Calculated properties

[HISS] SiO2 on Si(001), model 2, Si dangling bond (backed by three Si, a model of the Pb1 centre) near the interface, 1.1 Å into the Si from interface 2, total charge 0, reaction: Si-H → H in one of that atom's back bonds (remark: one path at one site in one model; the bonds that change differ from those named; an end point may not be fully relaxed; the same calculation in HSE06 missed its lab check): energy difference between final and initial states, E_f − Ei = 1.54 eV